Calculations on a Mo_Nb center in a sheet of PdNb₂Te₆ (1/6 substitution) with PET-OMAD-S (machine-learned potential) yield a substitution energy of 0.98 eV. Calculations on MoPt3 in P63/mmc with DFT (r2SCAN) yield an atomic volume of 15.3 Å³ per atom. Calculations on Ti₅ZnSb₂ in I4/mcm with PET-OMAD-S (machine-learned potential) yield a shear modulus (VRH average) of 57.32 GPa, a Hill-averaged Young's modulus of 148.0 GPa, an elastic modulus C11 of 224.3 GPa, an elastic modulus C12 of 86.09 GPa, an elastic modulus C13 of 66.15 GPa and an elastic modulus C33 of 185.3 GPa. Calculations on BeHg₃S₄ in P-43m with SevenNet-0 (machine-learned potential) yield a Poisson's ratio (Hill) of 0.331, a polycrystalline longitudinal elastic wave velocity vl of 3.493 km s⁻¹, a polycrystalline shear wave velocity of 1.758 km s⁻¹ and a Debye temperature from elastic constants of 205.9 K. Calculations on NaReF₆ in Fm-3m with r²SCAN+D3(BJ)-ATM yield an average DOS within approximately ±0.2 eV of the Fermi level of 0.962 states/eV per atom, a spin polarisation near the Fermi level of 100 % and a largest local magnetic moment (spin contribution) of 1.149 μ_B. Calculations on an Al_Zn center in La₂ZnPtO₆ in C2/m (1/4 substitution) with r²SCAN+D3(BJ)-ATM yield a total spin moment per cell of 1 μ_B and a largest local magnetic moment (spin contribution) of 0.289 μ_B. Calculations on the (010) facet of Pd₄AuSn in C2/m (film 7.9 angstroms in thickness) with DFT (LDA) yield a WF of 5.04 eV. With hybrid DFT (HSE06), we obtain for a neutral La_Sn center in La₅AgSn₂ in I4/mmm (supercell size: 32 atoms) an average DOS within approximately ±0.4 eV of the Fermi level of 0.895 states/eV per atom. Calculations on a Ni_Cu center in CaScCuSe₃ in Cmcm (1/6 substitution) with DFT (r2SCAN) yield a total spin moment per cell of 1 μ_B and a largest local magnetic moment (spin contribution) of 0.812 μ_B. Calculations on the (010) facet of SrSbO₂Cl in P2₁/m (film 12.5 angstroms in thickness) with WC (remark: doubtful: it includes the strain energy of another functional's geometry) yield a surface energy σ of 0.55 J m⁻². Calculations on the (001) facet of Pt₆Cu₅As in Immm (film 5.9 angstroms in thickness) with DFT (r2SCAN) yield a mean nearest-neighbor separation of 2.571 Å, a slab thickness between the outermost nuclei of 4.528 Å and a minimum atomic pair distance r_min of 2.503 Å. With DFT (r2SCAN), we obtain for Mn substituting for Cu in Ti3Cu2O in P4132 (1 in 8) (remark: doubtful: the cells may be in different spin or electronic states, so their differences needn't come from the stated change) an average DOS within approximately ±0.4 eV of the Fermi level of 0.771 states/eV per atom. Calculations on a Sn_In center (4-fold site) in Sr₂Pd₂In₃ in C2/m (1/12 substitution) with r²SCAN+SOC yield an average DOS within approximately ±0.4 eV of the Fermi level of 0.469 states/eV per atom. With DFT-PBEsol, we obtain for the (101) facet of Ti₃Nb₂Ru₅ in P4/mmm (film 9.0 angstroms in thickness) a surface energy σ of 3.00 J m⁻². With DFT-PBEsol, we obtain for V substituting for Ti in Zn2TiO4 in P4322 (1 in 4) a total spin moment per cell of 1 μ_B and a largest local magnetic moment (spin contribution) of 0.775 μ_B. Calculations on the (100) facet of FeCo₂Pt in I-4m2 (film 5.4 angstroms in thickness) with hybrid DFT (HSE06) yield a calculated bandgap energy of 0.00 eV. Calculations on a neutral V_I center (site 1 of 2) in Y₇CoI₁₂ in R-3 (supercell size: 40 atoms) with hybrid DFT (HSE06) (remark: doubtful: the cells may be in different spin or electronic states, so their differences needn't come from the stated change) yield a calculated largest eigenvalue gap in the neighborhood of the Fermi level of 0.505 eV, a calculated gap between the highest occupied and lowest unoccupied levels of 0.505 eV and a largest local magnetic moment (spin contribution) of 1.238 μ_B. With DFT-PBEsol, we obtain for a Pt_Al center in Co₂AlSi₂ in P-3m1 (1/6 substitution) an average DOS within approximately ±0.4 eV of the Fermi level of 0.449 states/eV per atom. Calculations on the (110) surface of Y3PdAg2 in P4/mmm (10.0 Å film) with DFT (r2SCAN) yield a calculated bandgap energy of 0.00 eV. Calculations on the (100) facet of YRh₂Zn₂ in P4/mbm (film 14.4 angstroms in thickness) with DFT (r2SCAN) yield an average DOS within approximately ±0.2 eV of the Fermi level of 0.386 states/eV per atom. Calculations on Zr6InSb in Pm-3 with optPBE-vdW yield an average DOS within approximately ±0.4 eV of the Fermi level of 1.276 states/eV per atom. Calculations on SnPtO₄ in Cmmm with BEEF-vdW yield an atomic volume of 12.1 Å³ per atom. With PBEsol+DMFT, we obtain for a slab model of the (001) surface of Fe₃Pt₂ (thickness ≈ 9 Å, indexed as {100} in the underlying cubic cell, Mn substituted for the outermost Fe) a largest local d moment surviving at long times in the paramagnet of 3.911 μ_B and a largest instantaneous d-shell magnetic moment of 3.999 μ_B. With r²SCAN+SOC, we obtain for the (100) facet of WRh₂Cu in I4/mmm (film 5.8 angstroms in thickness) an average DOS within approximately ±0.2 eV of the Fermi level of 0.983 states/eV per atom.